Calculated properties

According to GGA-PBEsol, MnCoPtPd (Pmmm) has an average v_F of 2.684 10⁵ m/s, a spin polarization ratio near the Fermi energy of -18.33 % and a maximum local spin moment of 3.330 Bohr magnetons.

According to GGA-PBEsol, CdBe4SSe4 (Imm2) (remark: without LO-TO splitting) has a highest phonon wavenumber at q = 0 (without LO–TO splitting) of 589 1/cm.

According to PBE+D3(BJ), NbSeTe (P-6m2) (P-6m2 chemical order, 5% hetero-pairs) has a ρ of 7.109 g cm⁻³, an average nearest-neighbor distance ⟨d_NN⟩ of 2.675 angstrom, a lattice constant a of 3.523 angstrom and a length of lattice vector c of 26.04 angstrom.

According to SCAN, HgGeSe2 (Pmn21) (-2.4% (001) biaxial strain) (remark: doubtful: it relaxed to a cell whose proportions differ from the given one's by over 8%) has a volume per atom of 24 Å3/atom.

At the GGA-PBEsol level, BaZrTe3 (P63/mmc) shows a ρ of 6.183 g cm⁻³, an average nearest-neighbor distance ⟨d_NN⟩ of 3.065 angstrom, a lattice constant a of 7.642 angstrom, a length of lattice vector c of 6.492 angstrom and a ⟨d⟩ from the Te site to its 2 NNs of 2.874 angstrom.

According to r2SCAN+D3(BJ), NbWS4 (Cm) (-1% (100) biaxial strain) has a d_max from S to its first coordination shell of 2.462 angstrom and an ε_⊥ (normal to the (100) plane) of 0.303 %.

According to GGA-PBEsol, NiCu2 (Fm-3m) has an isotropic shear modulus μ (Hill approximation) of 7.74 GPa, an isotropic Young's modulus in the Voigt–Reuss–Hill (VRH) scheme of 22.79 GPa, an elastic constant C11 of 141.1 GPa, an elastic constant C12 of 133.9 GPa, an elastic constant C44 of 12.87 GPa and a VRH Poisson's ratio of 0.472.

According to GGA-PBE, Dy2La3CoPb3 (P63/mcm) has a lattice constant a of 9.541 angstrom and a length of lattice vector c of 6.842 angstrom.